Simulation summary

crystal & symmetry & functional & remark & result \\
\hline
Ba$_4$SbSe$_2$Br & I4/mmm & HSE06 & - & hole mass (harmonic mean over directions) 0.364 m_e \\
K$_4$CdAs$_2$ & R$\bar{3}$m & r²SCAN & doubtful & hole mass (harmonic mean over directions) 2.031 m_e \\
K$_2$Na$_2$SSe & P4mm & AK13 & doubtful & hole mass (harmonic mean over directions) 2.413 m_e \\
ScGaAl$_2$N$_4$ & Cm & PBEsol & - & hole mass (harmonic mean over directions) 2.244 m_e; shear modulus (Hill average) 78.96 GPa; Young's modulus (Hill average) 206.5 GPa; Poisson's ratio (Hill average) 0.307; longitudinal speed of sound in a polycrystal 8.406 km/s \\
ScIn$_3$O$_6$ & Pmn2$_1$ & vdW-DF2 & doubtful & hole mass (harmonic mean over directions) 2.706 m_e \\
Zn3Ta2O8 & Cmce & AK13 & doubtful & hole mass (harmonic mean over directions) 4.671 m_e \\
CsRbZn$_2$Sb$_2$ & P$\bar{3}$m1 & PBEsol & - & hole mass (harmonic mean over directions) 0.080 m_e; shear modulus (Hill average) 18.44 GPa; Young's modulus (Hill average) 45.16 GPa; elastic constant C11 75.78 GPa; elastic constant C12 23.92 GPa \\
Ba$_3$CaFe$_2$O$_9$ & P$\bar{3}$m1 & HSE06 & not the ground state; doubtful & hole mass (harmonic mean over directions) 1.433 m_e \\
KRhS$_2$ & R$\bar{3}$m & r²SCAN & doubtful: the gap is so narrow that the bands may be inverted & hole mass (harmonic mean over directions) 1.454 m_e \\
K$_2$MnCl$_4$Br$_2$ & I4/mmm & r²SCAN & doubtful & hole mass (harmonic mean over directions) 1.255 m_e \\
ordered Mg$_{0.8}$Zn$_{0.2}$S & I$\bar{4}$m2 & PBEsol & - & hole mass (harmonic mean over directions) 0.731 m_e; shear modulus (Hill average) 20.41 GPa; Young's modulus (Hill average) 55.17 GPa; elastic constant C11 97.46 GPa; elastic constant C12 33.34 GPa \\
ScAuSe$_2$ & R3m & optB88-vdW & - & hole mass (harmonic mean over directions) 0.262 m_e \\
Zn2HgSTe2 & Imm2 & TASK & - & hole mass (harmonic mean over directions) 0.263 m_e \\
SrRuCdH$_6$ & Cm & rev-vdW-DF2 & doubtful & hole mass (harmonic mean over directions) 6.364 m_e \\
Sb2S2Se & R3m & r²SCAN+rVV10 & - & hole mass (harmonic mean over directions) 0.609 m_e \\
ordered PbS$_{0.2}$Se$_{0.8}$ & R3m & PBEsol & - & hole mass (harmonic mean over directions) 0.525 m_e \\
ordered Ba0.5Ca0.5InAlTe4 & P422 & PBEsol & - & hole mass (harmonic mean over directions) 0.566 m_e; shear modulus (Hill average) 14.58 GPa; Young's modulus (Hill average) 36.69 GPa; highest zone-centre vibration of the computed cell 315.2 cm⁻¹; energy of mixing from BaInAlTe4 and CaInAlTe4 in the P4/nbm structure 1.950 meV/atom; Poisson's ratio (Hill average) 0.258 \\
BaCa$_2$Bi$_2$ & P$\bar{3}$m1 & PBEsol & - & hole mass (harmonic mean over directions) 0.317 m_e; shear modulus (Hill average) 15.99 GPa; Young's modulus (Hill average) 40.61 GPa; elastic constant C11 51.12 GPa; elastic constant C12 23.17 GPa \\
AlInGa2Sb3As & Cm & r²SCAN & - & hole mass (harmonic mean over directions) 0.092 m_e \\
LiSr2LaSe4 & P2/m & PBEsol & - & hole mass (harmonic mean over directions) 0.707 m_e; shear modulus (Hill average) 26.19 GPa; Young's modulus (Hill average) 65.89 GPa; Poisson's ratio (Hill average) 0.258; longitudinal speed of sound in a polycrystal 4.102 km/s \\
CsPb2F5 & I4/mmm & r²SCAN+rVV10+SOC & - & hole mass (harmonic mean over directions) 1.484 m_e \\
Cs$_2$PoCl$_6$ & Fm$\bar{3}$m & LDA & - & hole mass (harmonic mean over directions) 2.379 m_e \\
Na$_2$SrPbI$_6$ & R3 & r²SCAN & - & hole mass (harmonic mean over directions) 1.781 m_e \\
SrSnSe$_2$ & Cm & vdW-DF & - & hole mass (harmonic mean over directions) 0.183 m_e \\